First-principles data

1. TiPt5P (P4/mmm, No. 123): r²SCAN ρ 16.46 g/cc, mean nearest-neighbour distance 2.546 Å, lattice parameter a 3.931 Å, cell length c 6.884 Å, average nearest-neighbor distance at the 12-coordinate Ti site 2.784 Å
2. LiYAuGa (F-43m, No. 216): r²SCAN ρ 8.261 g/cc, mean nearest-neighbour distance 2.871 Å, lattice parameter a 6.631 Å, average nearest-neighbor distance at the 8-coordinate Ga site 2.871 Å
3. ordered Sn0.25Ge1.75Pb (P3m1, No. 156): r²SCAN ρ 6.775 g/cc, mean nearest-neighbour distance 2.624 Å, lattice parameter a 4.341 Å, cell length c 21.87 Å, average nearest-neighbor distance at the 4-coordinate Pb site 2.746 Å
4. Ta2Nb3WC4 (Pm, No. 6): PBEsol ρ 11.69 g/cc, mean nearest-neighbour distance 2.161 Å, lattice parameter a 5.386 Å, cell parameter along the b axis 3.107 Å, cell length c 7.625 Å, conventional-cell β 103.7 deg
5. HfHgCu4 (F-43m, No. 216): r²SCAN ρ 12.45 g/cc, mean nearest-neighbour distance 2.602 Å, lattice parameter a 6.964 Å, average nearest-neighbor distance at the 16-coordinate Hg site 2.920 Å
6. MgGeAs2 (I-42d, No. 122): HSE06 ρ 4.144 g/cc, mean nearest-neighbour distance 2.483 Å, lattice parameter a 5.967 Å, cell length c 11.11 Å, mean separation ⟨d⟩ between germanium and its 4 closest neighbors 2.438 Å
7. GaAl5Sb6 (P3m1, No. 156): r²SCAN ρ 4.407 g/cc, mean nearest-neighbour distance 2.670 Å, lattice parameter a 4.364 Å, cell length c 21.37 Å, average nearest-neighbor distance at the 4-coordinate Sb site 2.672 Å
8. La2HfZrO7 (Cm, No. 8), 15 GPa: r²SCAN ρ 7.923 g/cc, mean nearest-neighbour distance 2.152 Å, shortest Hf–neighbor distance in the first coordination shell 2.118 Å, largest Hf–ligand distance in the first coordination shell 2.121 Å, relative change in volume ΔV/V0 -30.75 %
9. Sc3Sn (P63/mmc, No. 194): r²SCAN ρ 4.618 g/cc, mean nearest-neighbour distance 3.142 Å, lattice parameter a 6.417 Å, cell length c 5.113 Å, average nearest-neighbor distance at the 12-coordinate Sc site 3.186 Å
10. SnPbF2Br2 (Pm): rVV10 ρ 5.455 g/cc, mean nearest-neighbour distance 2.541 Å, mean separation ⟨d⟩ between tin and its 3 closest neighbors 2.331 Å, mean separation ⟨d⟩ between lead and its 3 closest neighbors 2.474 Å
11. PdAlSb (F-43m, No. 216): r²SCAN ρ 7.068 g/cc, mean nearest-neighbour distance 2.690 Å, lattice parameter a 6.213 Å, average nearest-neighbor distance at the 8-coordinate Pd site 2.690 Å
12. Ca2Zn2Al (Immm, No. 71): r²SCAN ρ 3.460 g/cc, mean nearest-neighbour distance 2.841 Å, lattice parameter a 4.416 Å, cell parameter along the b axis 5.473 Å, cell length c 9.449 Å, average nearest-neighbor distance at the 15-coordinate Ca site 3.418 Å
13. ZrV2CN2 (Imm2, No. 44): r²SCAN ρ 6.402 g/cc, mean nearest-neighbour distance 2.064 Å, lattice parameter a 3.044 Å, cell parameter along the b axis 4.272 Å, cell length c 9.300 Å, average nearest-neighbor distance at the 6-coordinate V site 2.140 Å
14. Cu6SnWSeS7 (R3m, No. 160): r²SCAN ρ 5.065 g/cc, mean nearest-neighbour distance 2.301 Å, lattice parameter a 7.697 Å, cell length c 18.92 Å, mean separation ⟨d⟩ between selenium and its 4 closest neighbors 2.442 Å, mean separation ⟨d⟩ between sulfur and its 4 closest neighbors 2.321 Å
15. ZnAsTe (Pmn21): r²SCAN ρ 6.219 g/cc, mean nearest-neighbour distance 2.534 Å, lattice parameter a 3.900 Å, cell parameter along the b axis 5.620 Å, cell length c 6.527 Å, average nearest-neighbor distance at the 6-coordinate Zn site 2.759 Å
16. Ti2ZnGa (P4/mmm, No. 123): r²SCAN ρ 6.267 g/cc, mean nearest-neighbour distance 2.778 Å, lattice parameter a 2.796 Å, cell length c 7.825 Å, average nearest-neighbor distance at the 12-coordinate Ga site 2.782 Å
17. MoPtGe (P21/m): PBEsol ρ 13.24 g/cc, mean nearest-neighbour distance 2.546 Å, lattice parameter a 4.150 Å, cell parameter along the b axis 3.413 Å, cell length c 6.543 Å, conventional-cell β 100.2 deg
18. Hf2CuB2 (Cmmm, No. 65): r²SCAN ρ 11.60 g/cc, mean nearest-neighbour distance 2.198 Å, lattice parameter a 3.134 Å, cell parameter along the b axis 11.62 Å, cell length c 3.477 Å, average nearest-neighbor distance at the 6-coordinate Hf site 2.492 Å
19. AgPd (P4/mmm, No. 123), superlattice with a 3 + 3 repeat: r²SCAN ρ 11.11 g/cc, mean nearest-neighbour distance 2.795 Å, lattice parameter a 2.820 Å, cell length c 12.08 Å, mean separation ⟨d⟩ between silver and its 12 closest neighbors 2.861 Å, mean separation ⟨d⟩ between palladium and its 12 closest neighbors 2.799 Å
20. ordered Ga0.5Al0.5BSb2 (Amm2, No. 38): HSE06 ρ 5.426 g/cc, mean nearest-neighbour distance 2.413 Å, lattice parameter a 3.983 Å, cell parameter along the b axis 7.965 Å, cell length c 11.68 Å, average nearest-neighbor distance at the 4-coordinate Sb site 2.475 Å
21. CdAl2GeSbAs3 (Cm, No. 8): r²SCAN ρ 4.773 g/cc, mean nearest-neighbour distance 2.495 Å, lattice parameter a 8.377 Å, cell parameter along the b axis 8.423 Å, cell length c 7.096 Å, conventional-cell β 125.6 deg
22. ZnGa2STe2Se (P1, No. 1): r²SCAN ρ 5.061 g/cc, mean nearest-neighbour distance 2.426 Å, lattice parameter a 5.763 Å, cell parameter along the b axis 5.832 Å, cell length c 6.863 Å, mean separation ⟨d⟩ between selenium and its 3 closest neighbors 2.468 Å
23. MgCaO2 (R-3m, No. 166): r²SCAN ρ 3.484 g/cc, mean nearest-neighbour distance 2.222 Å, lattice parameter a 3.187 Å, cell length c 15.67 Å, average nearest-neighbor distance at the 6-coordinate Ca site 2.332 Å
24. Cs2CdCl3I (I4mm, No. 107): r²SCAN ρ 3.896 g/cc, mean nearest-neighbour distance 2.949 Å, lattice parameter a 5.399 Å, cell length c 17.88 Å, average nearest-neighbor distance at the 5-coordinate Cd site 2.671 Å